Calculated properties

Cd3SSeTe [No. 44], biaxial ε_∥ = +1%, (001) plane
functional: PBE
longest Te–neighbour distance in the first coordination sphere: 2.831 Å
perpendicular strain ε_⊥ along the (001) normal: -1.422 %

PtSeTe [No. 156], ε_[11-20] = +2.4%, uniaxial
functional: PBE
electronic DOS in a window of about ±0.2 eV centered on the Fermi energy: 0.319 states/eV per atom
energy relative to the unstrained structure: 4.549 meV atom⁻¹
uniaxial stress (tension positive): 2.529 GPa

W2MoN3 (tungsten molybdenum nitride) [No. 155], 58% unlike-species pairs, R32 ordering
functional: PBEsol
density: 13.99 g/cc
mean nearest-neighbour distance: 2.170 Å
unit cell dimension a: 4.924 Å
cell length c: 17.15 Å

SrHfI2 (strontium hafnium iodide) [No. 164]
functional: PBEsol
cell volume per atom: 27.9 A^3/atom